r²SCAN predicts that bixbyite-type Sm2O3 has an elastic constant (C11) of 204 GPa, an elastic constant (C12) of 110 GPa and an elastic constant (C44) of 66.1 GPa.
r²SCAN predicts that Sr3Ag2Al4 [C2/m] has an interband ε2 (0.5 eV) of 62, an interband ε2 (0.75 eV) of 46, an interband ε2 (1 eV) of 30, an interband ε2 (1.25 eV) of 25, an interband ε2 (1.5 eV) of 21 and an interband ε2 (2 eV) of 12.
r²SCAN gives HfZrGe [P-62m] a wavelength (dip in reflectance) of 410 nm and a reflectance (dip in reflectance) of 36 %.
r²SCAN gives Sr3BiO6 [R-3] a states at the Fermi level per eV per atom of its element (Sr 4d) of 0.059, a states at the Fermi level per eV per atom of its element (Bi 6s) of 0.001, a states at the Fermi level per eV per atom of its element (Bi 6p) of 0.005 and a states at the Fermi level per eV per atom of its element (O 2p) of 0.99.
HSE predicts that NaAg2RhF6 [R-3] has a calculated band gap of 3.79 eV.
r²SCAN shifted to the HSE06 gap gives CuPt-ordered GaAlAs2 a refractive index at long wavelengths of 3.03, an electronic permittivity of 9.21, a refractive index at 589 nm of 3.41, a birefringence at long wavelengths of 0.010, a birefringence at 589 nm of 0.031 and an onset of direct absorption at 1 per μm of 1.78 eV.
r²SCAN predicts that Y5ScN6 [C2/m] has a mean Bader charge (Y) of 1.96 e, a mean Bader charge (Sc) of 1.90 e and a mean Bader charge (N) of -1.95 e.
r²SCAN predicts that Ta3Be2 [P4/mbm] has a nearest neighbours (Be–Be) of 2.10 Å and a nearest neighbours (Ta–Be) of 2.53 Å.
r²SCAN+rVV10 gives CaBiInBr6 [P-31c] a volume of 36.0 Å³ per atom.
r²SCAN predicts that LaMg2Co [Cmcm] has a volume of 22.4 Å³ per atom.
r²SCAN predicts that SmHoO2Se [P2_1/m] has a distance to the next valence band of 0.10 eV.
r²SCAN gives Zr4InN [P2/m] an electrons per atom (filled shells, Zr 4d) of 2.9, a band centre from the Fermi level (filled shells, Zr 4d) of -1.66 eV, an electrons per atom (filled shells, In 5s) of 1.1, a band centre from the Fermi level (filled shells, In 5s) of -5.90 eV, an electrons per atom (filled shells, In 5p) of 2.3 and a band centre from the Fermi level (filled shells, In 5p) of -2.36 eV.